At the HSE06 (partly with r2SCAN force constants) + T-matrix and Boltzmann transport level, chlorine on the oxygen site in tetragonal rutile stannic oxide (+1 charge state, 1 × 10²⁰ defects per cm³, excluding scattering by free carriers, isotropic average) (remark: the same calculation in r2SCAN missed its lab check on dopants that give free carriers; rough, as an atom is too loosely held to be harmonic) shows a lattice thermal conductivity κL at room temperature in the mass-only approximation for defect scattering of 46.4 W m-1 K-1.

According to HISS, carbon on the silicon site complexed with a missing nitrogen atom in β-silicon nitride (3-fold Si-coordinated N site, mean distance 1.73 Å, total magnetic moment 1 μB for q = +2 and 0 μB for q = +1) (remark: one charge is never the lowest (negative U); from an extrapolated curve; such barriers missed their lab check, and real ones can be far lower) has an electron capture barrier Eb (classical, CCD, initial charge state q = +2) of 2.41 eV.

According to ωB97M-V//r2SCAN+rVV10, the reaction O-H* + Mn(EtCp)2 → O-Mn(EtCp)* + EtCpH (first ligand exchange) on hydroxylated α-Al2O3(0001), with 15.3 bridging OH per nm² (1.37 nm² cell) (remark: not checked against measurements) has an energy of desorption of the gaseous product of 0.82 eV.

According to HSE06 on r2SCAN geometries, the metal atom (of those within 4 Å) whose 1s level changes most at interstitial H (charge +1) in low-density a-InGaZnO₄ model with ρ = 5.53 g·cm⁻³ (remark: such values missed their lab check; a learned potential made the glass; some sites include a lasting rearrangement of the glass) has a mean abs(C_Q) of ⁷¹Ga for 12 sites with Ga as that atom of 19.1 MHz, a min abs(C_Q) of ⁷¹Ga for 12 sites with Ga as that atom of 9.2 MHz, a highest gallium-71 quadrupolar coupling magnitude C_Q across 12 sites where the atom is gallium of 30.0 MHz, a SD (1σ) of absolute ⁷¹Ga C_Q values (12 Ga sites) of 5.3 MHz, an average absolute C_Q of ⁷¹Ga, 9 sites with 4 O neighbours of 18.1 MHz and an average absolute C_Q of ⁷¹Ga, 3 sites with 5 O neighbours of 22.3 MHz.

At the ωB97M-V/C-PCM//B3LYP-D4 with no outer waters and a literature proton hydration energy level, the electrode reaction [Ni(HO₂)(H₂O)₅]²⁺ + e⁻ → [Ni(HO₂)(H₂O)₅]⁺ (aq) (ligand, in any protonation state: peroxide) (remark: the same calculation in ωB97M-V/SMD missed its lab check; a ligand is largely a radical, so the oxidation state is only formal) shows a standard half-cell reduction potential versus SHE of 1.32 V.

At the harmonic transition-state theory on optB88-vdW//rev-vdW-DF2 level, the reaction CH2OH* → CH2* + OH* on Si-terminated ZrSi2(021) (axes c < a < b) (remark: the same calculation in rev-vdW-DF2 missed its lab check on barriers) shows a log10 kf(200 °C) in s⁻¹ of 3.8, a log10 kf(300 °C) in s⁻¹ of 5.5, a log10 kf(400 °C) in s⁻¹ of 6.7 and a log10 of the reverse reaction rate per site in s⁻¹ at unit coverages and 300 °C of -6.6.

At the DFT-r2SCAN level, interstitial phosphorus diffusion in Ti₂AlC in P6₃/mmc (rate-limiting saddle for diffusion confined to the (001) plane, P bonded to 3 Al and 2 Ti, with host Al atoms pushed off their ideal sites) shows a minimum P-Al distance of 2.30 angstrom, a minimum P-Ti distance of 2.54 angstrom, a distance from P to the nearest ideal Al lattice site (vacant) of 0.62 angstrom and a P jump distance of 3.06 angstrom.

According to transition-state theory on RPBE with PBEsol's prefactor, a single Hf adatom at a square-microfacet (A-type) step on the Ru(0001) surface (remark: the same calculation in r2SCAN+rVV10 missed its lab check on barriers; the prefactor is assumed, and may be tenfold off) has a rate constant k(25 °C) per path for descent of the step by the exchange mechanism of 540000 s⁻¹, a rate constant k(100 °C) per path for descent of the step by the exchange mechanism of 1.1e+07 s⁻¹, a rate constant k(250 °C) per path for descent of the step by the exchange mechanism of 3.4e+08 s⁻¹ and a rate constant k(400 °C) per path for descent of the step by the exchange mechanism of 2.3e+09 s⁻¹.

At the r2SCAN+rVV10 level, the reaction Ge-Se + H2O → Ge-OH + H-Se of one molecule with one Ge-Se bond in GeSe₂ glass (in the cleavage product of an individual 2.34 Å Ge–Se bond chosen for a low-lying transition state, target Ge bearing 4 Se, departing Se shared by 2 Ge, bridging angle 103°) (remark: a learned potential made the glass) shows a distance of the departing selenium atom from the attacked germanium atom of 3.41 angstrom, a d(Ge–O) between the attacked atom and the O from the molecule of 1.77 angstrom, a r(O_mol···H_transferred) of 2.44 angstrom and a distance of the transferred hydrogen atom from the leaving selenium atom of 1.47 angstrom.

At the PW6B95-D3(BJ)//ωB97X-D3(BJ) level, the gas-phase ligand exchange MoH2Cp2 + SiCl4 → MoHCp2Cl + SiHCl3 (remark: not checked against measurements) shows a 298 K reaction enthalpy of 21.0 kJ mol⁻¹.

At the DFT-r2SCAN level, a Ga atom (bonded to 4 O; 3.65 Å from the defect) at an O vacancy holding one H (charge -1; as H on metal; the missing O was bonded to 2 In and 2 Ga; nearest metals Ga at 1.8 Å, In at 2.3 Å, In at 2.6 Å, Ga at 3.4 Å and Ga at 3.5 Å) in amorphous In-Ga oxide (In:Ga = 3:1) (remark: not checked against measurements; a learned potential made the glass; the structure isn't a minimum in HSE06; it may ionize in a larger cell; metals trap two of the electrons, and in HSE06 such forms are almost never as stable as charge +1; includes a lasting rearrangement of the glass; without the cell's charged background, about 0.2 eV higher per unit of positive charge; with the core hole its sign may differ) shows a Ga 1s BE shift (initial state only) vs. mean Ga BE of the defect-free film of 0.23 eV and an initial-state gallium 1s core-electron binding energy minus that of the same atom without the defect of 0.30 eV.

According to LAK on r2SCAN geometries, an O atom (bonded to 3 In and 1 Zn; 2.90 Å from the defect) at an O vacancy holding one H (charge +1; as H on metal; the missing O was bonded to 4 In; nearest metals In at 2.0 Å, In at 2.3 Å, In at 2.5 Å, In at 2.9 Å and Zn at 3.4 Å) in amorphous In-Zn oxide (In:Zn = 5:1) (remark: such values missed their lab check; a learned potential made the glass) has a C_Q (e²qQ/h) of ¹⁷O of -1.91 MHz.

According to ωB97M-V//ωB97X-D3(BJ), ion-pair production in the gas phase (e + Cr(CO)₅(PF₃) → CO⁺ + Cr(CO)₄(PF₃)⁻ + e) (remark: not checked against measurements) has a thermodynamic threshold energy at 0 K of 13.76 eV.

At the DFT-HSE06 level, carbon on the oxygen site complexed with gallium on the hafnium site in ordered Hf₀.₅Zr₀.₅O₂ in Pc (polar orthorhombic polymorph, (001) planes occupied alternately by hafnium and zirconium, net charge 0, electron spin 1/2, at the oxygen position averaging 2.11 Å from 2 Hf and 1 Zr, symmetry close to C1) (remark: this charge is never the stable one) shows a total spin population on the C atoms of 0.76 electrons, a total spin population on the Ga atoms of 0.01 electrons, a total spin population on the Hf atoms of 0.01 electrons, a total spin population on the O atoms of 0.20 electrons and a total spin population on the Zr atoms of 0.01 electrons.

According to LAK on r2SCAN geometries, an O atom (bonded to 2 In, 1 Ga and 1 Zn at 1.85 to 2.25 Å) in amorphous oxide with a metal composition of In:Ga:Zn = 3:1:1 (quenched, defect-free, sample ID 8) (remark: such values missed their lab check; a learned potential made the glass) has a C_Q (e²qQ/h) of ¹⁷O of 2.48 MHz.

According to LAK on r2SCAN geometries, a Zn atom (bonded to 5 O at 1.93 to 2.40 Å) in amorphous In-Ga-Zn oxide (In:Ga:Zn = 1:1:4) (defect-free, quenched sample 5) (remark: such values missed their lab check; a learned potential made the glass; the sign means little, as η is near 1) has a ⁶⁷Zn NMR quadrupolar coupling parameter C_Q of 21.2 MHz.

At the DFT-HSE06 level, nitrogen on the oxygen site complexed with nitrogen on the oxygen site in m-zirconium dioxide (charge -1, spin 1/2, on the O site with 4 Zr at a mean 2.21 Å and the O site with 4 Zr at a mean 2.21 Å, about Ci symmetry, nucleus: O with 3 Zr at 2.04 to 2.13 Å, 2.97 Å from the atom with the most spin, mean of 2 alike) (remark: this charge is never the stable one) shows a ¹⁷O isotropic hyperfine coupling constant of -3.19 MHz, an anisotropic ¹⁷O hyperfine coupling constant b (A∥ = a + 2b) of -1.26 MHz, a ¹⁷O CQ of -0.61 MHz, a η of 0.55, an atomic spin population (Voronoi partitioning) of 0.006 electrons and a PAW-sphere p spin population of the atom of 0.005 electrons.

According to LAK on r2SCAN geometries, a Zn atom (bonded to 4 O; 2.84 Å from the defect) at interstitial H (charge -1; as a hydroxyl; nearest metals Zn at 2.4 Å, Zn at 2.5 Å, Zn at 2.7 Å, Zn at 2.8 Å and Zn at 2.8 Å) in amorphous InZnO_x (In/Zn = 1/5) (remark: such values missed their lab check; a learned potential made the glass; it may ionize in a larger cell; metals trap two of the electrons, and in HSE06 such forms are almost never as stable as charge +1) has a ⁶⁷Zn NMR quadrupolar coupling parameter C_Q of 15.7 MHz.

At the rev-vdW-DF2 level, the reaction SiICH3* → SiCH3* + I* on Si-terminated Mo5Si3(110) (remark: this method missed its lab check) shows an activation barrier relative to the adsorbed reactant of 0.24 eV.

According to r2SCAN+rVV10, a wurtzite Zn₀.₆₇Mg₀.₃₃O(0001) capacitor with B-terminated TiB₂(0001) electrodes under short-circuit boundary conditions (abrupt-interface single-domain slab with 8 cation planes, minority cations forming ordered zigzag chains, film lattice imposed in plane on AlB₂-type TiB₂) (remark: not checked against measurements; the electrode is strained by up to 7.3%; an electrode reconstructed; carriers spilled into the film in r2SCAN+rVV10, so barriers and fields reflect a pinned band edge, not the interface) has an out-of-plane electric field Ez inside the film (negative if antiparallel to P) of 13.0 MV/cm.

According to RPBE//rev-vdW-DF2, Co(0001) with adsorbed CH₃NC(CH₃)O (remark: the same calculation in rev-vdW-DF2 missed its lab check) has an E_f (vs. CH₄(g), NH₃(g), H₂O(g), H₂(g)) of 3.91 eV.

At the DD-PBE0 on HSE06 geometries level, iron on the silicon site in 3C-silicon carbide in F-43m (3C polytype, charge +1, spin 1/2, about D2d symmetry, nucleus: Fe with 4 C at 1.89 to 1.90 Å, part of the defect and with the most spin) (remark: transition-metal guests' couplings missed their lab check; the ground state is unsure; may be spin-contaminated; the orbital term is left out, and may be large) shows an isotropic ⁵⁷Fe hyperfine coupling constant A_iso of -8.32 MHz and an anisotropic ⁵⁷Fe hyperfine coupling constant b (A∥ = a + 2b) of 20.4 MHz.

According to r2SCAN on HSE06 geometries, a missing boron atom complexed with hydrogen at an interstitial site in c-boron nitride (q = -1, S = 1/2, approximate Cs symmetry) has a total spin population on the B atoms of -0.02 electrons, a total spin population on the H atoms of 0.01 electrons and a total spin population on the N atoms of 1.01 electrons.

At the DFT-HSE06 level, a Ge vacancy near the interface of SiO2 on relaxed Si0.25Ge0.75(001) (3.3 Å into the Si0.25Ge0.75 from interface 2, at a site bonded to 3 Ge + 1 Si) (remark: one site in one model; one charge is only metastable; a nearby site is lower; a lower state of another sort isn't counted; this method missed its lab check) shows an E(+1/0) − EV, with EV of Si₀.₂₅Ge₀.₇₅ of -0.25 eV, an Ec − E(+1/0), Si₀.₂₅Ge₀.₇₅ of 1.08 eV, a Fermi level above the amorphous SiO₂ VBM at which charge states +1 and 0 have equal formation energy of 4.13 eV, an EC − Et (+1/0, a-SiO₂) of 3.34 eV, an E(-2/-3) − EV, with EV of Si₀.₂₅Ge₀.₇₅ of 1.14 eV and an Ec − E(-2/-3), Si₀.₂₅Ge₀.₇₅ of -0.31 eV.

According to RPBE-D3(0) on r2SCAN+rVV10 geometries, one CO molecule on freestanding 1H-MoS₂ monolayer with a one-ring vacancy cluster of three Mo and three S atomic columns (remark: r2SCAN+rVV10 missed its lab check on the few such cases measured; the empty sheet may be in a higher spin state; one such state, which may not be the lowest) has a ΔE_chem vs free gas of -1.55 eV.

At the PBE0-D3(BJ)//ωB97X-D3(BJ) level, the gas-phase dissociation SbH(iPr)2 → SbH(iPr) + iPr (remark: not checked against measurements) shows a 0 K bond dissociation energy of 2.09 eV.

According to r2SCAN+rVV10 with HSE06 band edges, Pb on Mg's site in Mg3CdTe4 in P-43m (an ordered alloy, in the growth that favours it most, with chemical potentials relative to the elements of 0 eV for Pb and -1.08 eV for Mg) (remark: not checked against measurements) has a formation energy E_f of the defect with charge +2 for a Fermi level at the top of the valence band of -0.24 eV, a formation energy E_f of the defect with charge +1 for a Fermi level at the top of the valence band of 0.04 eV, a formation energy E_f of the defect with charge 0 for a Fermi level at the top of the valence band of 0.92 eV and a formation energy for EF in the middle of the band gap of 0.92 eV.

According to PBEsol ΔSCF on r2SCAN+rVV10 geometries, a Cl atom (bonded to Ga of the surface) of the adsorbed product of the step TiCl4 → TiCl3* + Cl* on bare, unpassivated (110) GaAs (surface concentration Γ = 0.74 nm⁻²) (remark: its lab check passed, but had no case like this; the product may have lower forms) has a Cl 2p3/2 BE (vs. E_vac of the adsorbate-free surface, one-point calibration to experiment) of 202.88 eV.

According to HSE06 ΔSCF on r2SCAN+rVV10 geometries, a C atom (bonded to H, 2 C and Hf; one of 10 alike) of intact adsorbed HfCp2Cl2 on surface of dried amorphous SiO₂, with exposed Si atoms under strain and 1.4 free OH per square nanometre (surface concentration Γ = 0.69 nm⁻²) (remark: not checked against measurements; one small patch, and a learned potential made the glass; the surface is metastable, as it has a lower form) has a core-level C 1s binding-energy shift (relative to C bonded to H, 2 C and Hf in gaseous HfCp2Cl2) of 0.60 eV.

According to binary-encounter-Bethe (BEB) theory on G0W0 levels//ωB97X-D3(BJ), gaseous GeN (name: germanium mononitride) (remark: not checked against measurements) has an electron impact energy at maximum σ_ion of 63 eV.

According to ωB97X-D3(BJ), the BBr₃···(CH₃)₃CNH₂ precursor complex on the gas-phase protolysis pathway to BBr₂NHC(CH₃)₃ + HBr (singlet state) has an interatomic distance R(B-Br) for the bond cleaved during the reaction of 2.01 angstrom, a Mayer bond order (MBO) of the B–Br bond cleaved during the reaction of 1.15, an interatomic distance R(H-N) for the bond cleaved during the reaction of 1.02 angstrom, a Mayer bond order (MBO) of the H–N bond cleaved during the reaction of 0.91, a boron–nitrogen distance for the bond that the reaction forms of 1.62 angstrom and a Mayer bond order of the B–N bond formed in the reaction of 0.87.

According to TASK on r2SCAN geometries, GaP (F-43m) with Cd on 6.25% of the Ga sites (1.5×10²¹ cm⁻³) (periodic array of neutral dopants, at the undoped r2SCAN lattice, no spin-orbit coupling) (remark: not checked against measurements) has a number of valence-band holes per acceptor of 1.